Calculated properties

Ge5S2Se2Te [Cm], (010) surface, 7.8 Å film / HISS+SOC / EA: 3.84 eV
TiPdGe [P31m, trigonal], zirconium on the titanium site (Zr(Ti)), sublattice concentration 1/9 / r²SCAN / unit-cell edge length a: 6.621 Å / unit-cell parameter c: 3.741 Å / mean distance between the dopant and its 11 nearest neighbours: 2.899 Å / atomic volume change ΔΩ/Ω_0: 1.213 %
K2Sr2Ge2O7 [P-3, trigonal] / PBEsol / electron band mass: 0.45 m_e
Nb3Ir [Pm-3n], Sr substituting for Nb, 1 in 24 / v2-sregTM / DOS within ~0.4 eV of E_F: 0.738 states/eV per atom
Ta4FeP [P4/mcc, tetragonal], niobium on the tantalum site (Nb(Ta)), sublattice concentration 1/16 / PBEsol / substitution energy: 0.02 eV
HfNbPtS6 [P3m1, trigonal], neutral platinum on the sulfur site (Pt(S)) (site 6 of 6), pure-element reservoirs, 36-atom supercell / HSE06+D3(BJ) (remark: doubtful: it includes the strain energy of another functional's geometry) / defect formation enthalpy ΔH_f: 2.56 eV
Cd3SSe2 [Cc, monoclinic], phosphorus on the sulfur site (P(S)), sublattice concentration 1/6 / r²SCAN (remark: doubtful: the moment doesn't fit the electron count, so bands are partly filled on this k-mesh) / computed widest band gap in the vicinity of the Fermi level: 0.906 eV / computed HOMO-LUMO gap: 0.000 eV
NaBa3Ru2O9 [P63/mmc, hexagonal], manganese on the ruthenium site (Mn(Ru)), sublattice concentration 1/4 / PBEsol (remark: not the ground state) / total spin magnetic moment of the cell: 9 Bohr magnetons / largest atomic spin magnetic moment: 1.740 Bohr magnetons
Zn2AlIn3Si2N8 [C2] / PBEsol (remark: doubtful: it relaxed to a cell whose proportions differ from the given one's by over 8%) / electron band mass: 0.20 m_e
Ni4CuAl3 [P4/mmm, tetragonal] / LDA (remark: doubtful: it includes the strain energy of another functional's geometry) / formation energy from the elements: -0.52 eV atom⁻¹
Na2CdPbO4 [P2/m, monoclinic], bismuth on the lead site (Bi(Pb)), sublattice concentration 1/4 / r²SCAN (remark: doubtful) / total spin magnetic moment of the cell: 0.944 Bohr magnetons
Ti4CoPd [P4/mmm], (101) surface, 11.4 Å film / r²SCAN / magnetic moment per atom: 0.18 μB/atom
Y3Ag3Al8 [C2/m, monoclinic], germanium on the aluminum site (Ge(Al)) (5-fold site), sublattice concentration 1/16 / BEEF-vdW (remark: doubtful: it includes the strain energy of another functional's geometry) / substitution energy: 0.24 eV
CdHg2Zn2Te5 [P1, triclinic] / r²SCAN / unit-cell edge length a: 4.509 Å / lattice constant b: 4.509 Å / unit-cell parameter c: 18.68 Å
Ru5Rh3Co4 [P3m1], Ni substituting for Co (next to 6 Co, 3 Rh and 3 Ru), 25% Ni / WC / DOS within ~0.4 eV of E_F: 1.124 states/eV per atom / spin polarization around the Fermi energy: -7.19 % / total spin magnetic moment of the cell: 4.415 Bohr magnetons / largest atomic spin magnetic moment: 1.696 Bohr magnetons
HfZr3Se8 [R-3m, rhombohedral], atomically thin sheet, 1 ML / r2SCAN+D3(BJ) / cleavage energy: 0.31 J/m²
HfNiSi2 [P4/nmm, tetragonal], silver on the nickel site (Ag(Ni)), sublattice concentration 1/8 / r2SCAN+rVV10 / DOS within ~0.4 eV of E_F: 0.558 states/eV per atom
UCu5 [F-43m, cubic], neutral copper on the uranium site (Cu(U)), calculated in a cell of 24 atoms / r²SCAN (remark: doubtful: the cells may be in different spin or electronic states, so their differences needn't come from the stated change) / total spin magnetic moment of the cell: 7.356 Bohr magnetons
Rb2CaZn2Se4 [C2/m, monoclinic], neutral interstitial zinc (Zn(i)), calculated in a cell of 36 atoms / SG4 / computed widest band gap in the vicinity of the Fermi level: 1.269 eV / computed HOMO-LUMO gap: 1.269 eV
Ac4O4Br3Cl [I4mm, tetragonal] / PBEsol / low-frequency dielectric constant: 13.8
Th3P4 [I-43d], Si substituting for P, 1 in 16 / HSE06 (remark: doubtful: it includes the strain energy of another functional's geometry) / substitution energy: 2.42 eV
InAlN2 [Pna21, orthorhombic] / HSEsol / computed electronic band gap: 2.77 eV [experiment: Al0.5In0.5N (alloy, wurtzite, P63mc): optical gap 2.56 eV (film, sputtered on sapphire, degenerate n-type 10^20-10^21 cm-3, Burstein-Moss shifted)]
TaMo3 (110) surface [Fm-3m, cubic], thickness t = 11.2 Å / PBEsol / surface energy σ: 3.15 J/m²
Bi2Sb4Se3Te6 [P3m1, trigonal], titanium on the bismuth site (Ti(Bi)) (next to 6 Te), sublattice concentration 1/6 / r2SCANh (remark: doubtful) / computed widest band gap in the vicinity of the Fermi level: 0.326 eV / computed HOMO-LUMO gap: 0.326 eV